Within r²SCAN, a (100)-oriented Ni₂AlO₄ surface [Fd3̄m] is found to have a surface energy of 1.20 J m-2.
Within r²SCAN, a (11̄0)-oriented CaAsP₂ surface [P1̄] is found to have a surface energy of 0.62 J m-2.
Within r²SCAN, a (011̄5)-oriented ordered Hf₁.₅Zr₀.₅C surface [R3̄m] is found to have a surface energy of 2.43 J m-2.
a (010)-oriented MgMo₃S₄ surface [P1̄] was studied in r2SCAN+rVV10, where its surface energy equals 0.55 J m-2.
Within r2SCAN+U, a (112̄3)-oriented Ni₅O₈ surface [R3̄m] is found to have a surface energy of 1.49 J m-2.
a (011̄5)-oriented Sc₃MgCo₈ surface [R3m] was studied in r²SCAN, where its surface energy equals 2.06 J m-2.
a (111)-oriented Li₂B₂O₄(OH)₄ surface [P2₁/c] was studied in r2SCAN+rVV10, where its surface energy equals 0.48 J m-2.
a (011)-oriented CrMnSi₂ surface [P2₁] was studied in r²SCAN, where its surface energy equals 2.01 J m-2.
Within r²SCAN, a (111)-oriented La₃ThH₈ surface [Pm3̄m] is found to have a surface energy of 0.80 J m-2.
a (001)-oriented CsLiCd₃O₄ surface [Cm] was studied in r²SCAN (remark: may be polar), where its surface energy equals 0.60 J m-2.
a (041)-oriented Ca₅Ga₂Sb₆ surface [Pbam] was studied in r2SCAN+rVV10, where its surface energy equals 0.70 J m-2.
a (130)-oriented NaDyTi₂O₆ surface [Imm2] was studied in r2SCAN+U (remark: perhaps lowered by a distortion), where its surface energy equals 1.11 J m-2.
The (010) surface of CaTcO3 [Pnma] was studied in r²SCAN, where its surface energy equals 1.47 J m-2.
Within r²SCAN, a (102)-oriented chalcopyrite silver gallium ditelluride surface is found to have a surface energy of 0.31 J m-2.
a (001)-oriented Co₂Sc₂O₃Se₂ surface [Immm] was studied in r²SCAN, where its surface energy equals 0.71 J m-2.
a (103)-oriented BaAg₂In₅ surface [Immm] was studied in r²SCAN, where its surface energy equals 0.49 J m-2.